Calculated properties

compound; space group; lab value; theory; formation energy [eV/atom]
SrI2·H2O; Pnma; formation enthalpy -212.2 kcal/mol for SrI2(H2O)1, or -1.534 eV/atom (single crystal, 298 K); r2SCAN+rVV10; -1.56